{"compound": "TaRhPt", "space_group": "P63/mmc", "method": "HSE12s", "atomic volume [Å³/atom]": 15.3}
{"compound": "TaRuIrRh", "space_group": "Pmmm", "system": "lattice parameters set to TaRuIrCo values", "method": "PBEsol", "average DOS within approximately ±0.2 eV of the Fermi level [states/eV per atom]": 0.676, "Fermi velocity averaged over the Fermi surface [10⁵ m/s]": 5.228, "orientationally averaged unscreened plasma frequency [eV]": 6.473, "(ρλ)_avg over directions [10⁻¹⁶ Ω m²]": 7.176}
{"compound": "B2PAs", "space_group": "P-4m2", "system": "-1.5% isotropic strain within the (100) plane", "method": "PET-OMat-S (machine-learned potential)", "atomic volume [Å³/atom]": 12.5}
{"compound": "CaPdO3", "space_group": "P63mc", "method": "PBEsol", "remark": "doubtful: the cell is unstable against strain in DFT", "single-crystal elastic constant C11 [GPa]": 86.79, "single-crystal elastic constant C12 [GPa]": 21.73, "single-crystal elastic constant C13 [GPa]": 18.38, "single-crystal elastic constant C33 [GPa]": 250.7, "single-crystal elastic constant C44 [GPa]": -41.92}
{"compound": "ZrIn6", "space_group": "Fm-3m", "method": "rSCAN", "average DOS within approximately ±0.2 eV of the Fermi level [states/eV per atom]": 0.501}
{"compound": "YCd2PO6", "space_group": "R-3", "method": "r²SCAN", "remark": "without LO-TO splitting", "highest Γ-point phonon frequency [cm⁻¹]": 802}
{"compound": "BaScGeF", "space_group": "P4/nmm", "system": "lattice parameters set to BaAlGeF values", "method": "revTPSS", "average DOS within approximately ±0.2 eV of the Fermi level [states/eV per atom]": 0.456}
{"compound": "Ag2PdSn", "space_group": "P4/mmm", "method": "WC", "remark": "doubtful: it includes the strain energy of another functional's geometry", "Pd3Sn–Ag3Sn mixing energy (Pm-3m endmembers as reference) [meV per atom]": -0.196}